DFT results

| formula | system | method | remark | number of free electrons per dopant |
|---|---|---|---|---|
| cubic In₂O₃ (Ia-3) doped with 1.9×10²¹ cm⁻³ F (4.17% of the O sites) | neutral dopants in a periodic supercell, undoped r2SCAN lattice parameters, without SOC | r2SCAN meta-GGA | not checked against measurements | 1 |
| Ti-doped InGaZnO₄ (R3m, 11.1% of Zn sites substituted, 1.4×10²¹ cm⁻³) | periodically doped crystal, Ga and Zn segregated by layer, neutral dopants, cell held at the pristine r2SCAN size and shape, no spin-orbit interaction | TASK on r2SCAN geometries | not checked against measurements; one dopant per cell can't show mixed charge states | 1 |